We ran RPBE+D4 on Ti-for-Ni substitution at the NiAl(110)‖bilayer-graphene coincidence interface (one solute atom per 1.04 nm², matched at 9:20 surface cells, rotated by 30°, graphene strained by 0.8% and -1.2%) (remark: the same calculation in r2SCAN missed its lab check; an idealized interface, with no sites tried inside the graphene; its dispersion energy is unsure; its electronic state is unsure) and found that its per-solute change in Griffith work of fracture with the solute retained on the graphene surface (Rice-Wang theory, negative if embrittling) is 4.48 eV.

We ran r2SCAN on interstitial F at the coincidence interface of Al3Sc(111) with N-terminated wurtzite AlN(000-1) (one solute atom per 1.16 nm², matched at 4:13 surface cells, rotated by 13.9°, AlN strained by 3.2% and 3.2%) (remark: this method missed its lab check; an idealized interface, with no sites tried inside the AlN; the conductor would break within itself first; the fracture surfaces are metastable; includes a transfer of charge that parted faces wouldn't have) and found that its solute-induced change in the work of separation per solute atom in the Rice-Wang model, solute on the AlN side after fracture (negative = embrittling) is 1.64 eV and its areal change in work of separation caused by the solute (negative if embrittling), solute on the AlN fracture surface is 0.23 J/m^2.

When Mn at the coincidence interface of Ir(111) with bcc Ta(110) (one solute atom per 0.77 nm², matched at 6:5 surface cells, rotated by 19.5°, Ta strained by 0.8% and -1.3%) is calculated with RPBE (remark: the same calculation in r2SCAN missed its lab check; an idealized interface, with no sites tried inside the Ta; the conductor would break within itself first), the Rice-Wang ΔW_sep per solute, solute retained on the cleaved Ir surface (< 0 embrittling) is -0.22 eV.

When Cu substituting for Sc at the coincidence interface of Al3Sc(111) with Ti(0001) (one solute atom per 0.87 nm², matched at 1:4 surface cells, rotated by 0°, Ti strained by -1.6% and -1.6%) is calculated with PBEsol (remark: the same calculation in r2SCAN missed its lab check; an idealized interface, with no sites tried inside the Ti; the conductor would break within itself first), the Rice-Wang ΔW_sep per solute, solute retained on the cleaved Ti surface (< 0 embrittling) is 1.31 eV.

When Re at the Σ5 (310)[001] symmetric tilt grain boundary in fcc Cu (one solute atom per 0.81 nm²) is calculated with PBEsol (remark: only its sign in r2SCAN was checked against measurements), the Rice-Wang embrittlement energy per solute atom, signed negative for embrittlers and positive for cohesion enhancers, solute at its lowest-energy site on either fracture surface is 0.10 eV.

We ran PBEsol on Mg at the Ir/TiN coincidence phase boundary with (111) planes facing each other and N-terminated TiN (one solute atom per 1.02 nm², matched at 16:13 surface cells, rotated by 13.9°, TiN strained by 0.8% and 0.8%) (remark: the same calculation in r2SCAN missed its lab check; an idealized interface, with no sites tried inside the TiN) and found that its solute-induced change in the work of separation per solute atom in the Rice-Wang model, solute on the TiN side after fracture (negative = embrittling) is -0.17 eV.

We ran r2SCAN on B at the Σ9 symmetric tilt boundary with GB plane (221) and tilt axis [1-10] in bcc W (one solute atom per 0.90 nm²) (remark: only its sign was checked against measurements) and found that its Rice-Wang change in work of separation per solute atom, solute left in its as-cleaved position (negative if embrittling) is 2.03 eV and its ΔW_sep per unit area, no solute redistribution after cleavage is 0.36 J/m^2.

We ran RPBE+D4 on Cu substituting for Mo at the coincidence interface of tetragonal MoSi2(110) with bilayer graphene (one solute atom per 0.71 nm², matched at 4:13 surface cells, rotated by 13.9°, graphene strained by 2.1% and 1.8%) (remark: the same calculation in r2SCAN missed its lab check; an idealized interface, with no sites tried inside the graphene) and found that its solute-induced change in the work of separation per solute atom in the Rice-Wang model, solute on the MoSi2 side after fracture (negative = embrittling) is -0.29 eV.

We ran r2SCAN on silicon segregated at the Ru(0001)∥TiN(001) coincidence interface (one solute atom per 1.01 nm², matched at 16:11 surface cells, rotated by 4.3°, TiN strained by 3.1% and -0.2%) (remark: this method missed its lab check; an idealized interface, with no sites tried inside the TiN) and found that its Rice-Wang ΔW_sep per solute, solute retained on the cleaved Ru surface (< 0 embrittling) is -0.02 eV and its segregation-induced change in ideal work of fracture per unit area, solute ending up on the Ru fracture surface is 0.00 J/m^2.

When interfacial Ge in the coincidence cell of Cu(111) on Ta-terminated trigonal Ta2N(0001) (one solute atom per 0.72 nm², matched at 13:9 surface cells, rotated by 13.9°, Ta2N strained by -1.2% and -1.2%) is calculated with PBEsol (remark: the same calculation in r2SCAN missed its lab check; an idealized interface, with no sites tried inside the Ta2N; the conductor would break within itself first), the Rice-Wang ΔW_sep per solute, solute retained on the cleaved Cu surface (< 0 embrittling) is -0.47 eV.

We ran RPBE on Nb at the Rh/β-Si3N4 coincidence phase boundary, (111) plane of Rh against (0001) plane of β-Si3N4 (one solute atom per 1.56 nm², matched at 25:3 surface cells, rotated by 30°, Si3N4 strained by 2% and 2%) (remark: the same calculation in r2SCAN missed its lab check; an idealized interface, with no sites tried inside the Si3N4; the fracture surfaces are metastable; includes a transfer of charge that parted faces wouldn't have) and found that its solute-induced change in the work of separation per solute atom in the Rice-Wang model, solute on the Si3N4 side after fracture (negative = embrittling) is 2.65 eV.

When Ru at the coincidence-site interface formed by Mo(110) and wurtzite-type AlN(000-1) with N termination (one solute atom per 0.84 nm², matched at 6:5 surface cells, rotated by 19.5°, AlN strained by 1.4% and -0.6%) is calculated with RPBE (remark: the same calculation in r2SCAN missed its lab check; an idealized interface, with no sites tried inside the AlN; includes a transfer of charge that parted faces wouldn't have), the solute-induced change in the work of separation per solute atom in the Rice-Wang model, solute on the AlN side after fracture (negative = embrittling) is 0.12 eV.